SrPt3Bi3 (space group P63/m, No. 176)
functional: r2SCAN+rVV10
resistivity times mean free path along worst axis: 35.3 ×10⁻¹⁶ Ω m²